DFT results

1. LaAg6Al2 (space group P4/mmm), Ga substituting for Al, 1 in 8: DFT-PBEsol substitution energy -0.2 eV